DFT results

Y₈As₃Te₄Se [R3̄m], neutral interstitial Te, relative to the pure elements, supercell of 32 atoms; HSE06 hybrid DFT (remark: doubtful: it includes the strain energy of another functional's geometry); defect formation energy: 2.60 eV
CaAg4P2 [Cmmm], neutral Ca interstitial, 35-atom cell, from the pure elements; DFT-LDA (remark: doubtful: it includes the strain energy of another functional's geometry); defect formation energy: 1.78 eV
Fe₂IrCo₂NiGa₂ [P4̄m2], neutral Ir vacancy, relative to the pure elements, supercell of 32 atoms; GGA-PBEsol; defect formation energy: 1.53 eV
Ta₄B₃Sn [P6₃/mmc], neutral B vacancy (site 2 of 2), relative to the pure elements, supercell of 48 atoms; r2SCAN+SOC (remark: doubtful: it includes the strain energy of another functional's geometry); defect formation energy: 2.39 eV
LaPt₆Ga₄ [P6̄m2], neutral La on the Ga site (9-fold site), relative to the pure elements, supercell of 33 atoms; r2SCAN meta-GGA (remark: doubtful: the cell, or its vacuum, may be too small for this result); defect formation energy: 1.30 eV
Ni₃Si₄ [P1̄], neutral Si vacancy (6-fold site), 35-site supercell, μ_Ni at the Ni-rich limit; DFT-LDA (remark: doubtful: it includes the strain energy of another functional's geometry); defect formation energy: 1.99 eV
TaWMo₂N₄ [C2], neutral C at an interstitial site, relative to the pure elements, supercell of 24 atoms; GGA-PBEsol; defect formation energy: 3.67 eV
VMnIr₂ [P4/mmm], neutral Mn vacancy, relative to the pure elements, supercell of 32 atoms; SevenNet-l3i5 (machine-learned potential); defect formation energy: 1.78 eV
SnSi₅C₂Ge₄ [P3m1], neutral Ge vacancy (site 2 of 4), relative to the pure elements, supercell of 36 atoms; r2SCAN meta-GGA; defect formation energy: 2.81 eV
Ca₃CuRhO₆ [C2/c], neutral Li at an interstitial site, relative to the pure elements, supercell of 44 atoms; r2SCAN meta-GGA (remark: doubtful: it includes the strain energy of another functional's geometry); defect formation energy: -2.03 eV
Ta₃W₃Mo [R3m], neutral Mo vacancy, relative to the pure elements, supercell of 28 atoms; r2SCAN+SOC; defect formation energy: 4.99 eV
NbSi₄C₅ [R3m], neutral C vacancy (site 4 of 5), relative to the pure elements, supercell of 40 atoms; GGA-PBEsol; defect formation energy: 1.47 eV
Li₄Fe₃CoO₈ [C2/m], neutral Li on the Fe site (site 2 of 2), relative to the pure elements, supercell of 32 atoms; GGA-PBEsol (remark: doubtful: the cells may be in different spin or electronic states, so their differences needn't come from the stated change); defect formation energy: -2.36 eV
HfZr₃VN₅ [I4mm], neutral Zr vacancy (site 2 of 3), relative to the pure elements, supercell of 50 atoms; r2SCAN+rVV10 (remark: not the ground state; doubtful: it includes the strain energy of another functional's geometry); defect formation energy: 3.90 eV
InGa6P7 [R3], neutral P-on-Ga antisite (site 1 of 2), 28-atom cell, from the pure elements; PET-OMat-S (machine-learned potential); defect formation energy: 2.57 eV
HgZn₅Se₆ [P1], neutral Se vacancy (site 3 of 6), relative to the pure elements, supercell of 24 atoms; PET-OMAD-S+D3(BJ) (machine-learned potential); defect formation energy: 1.67 eV